{"compound": "Cl6CrRb2", "space_group": "Fm-3m", "method": "r²SCAN+U+rVV10", "density [g/cm³]": 3.12, "energy above competing phases [meV/atom]": 53}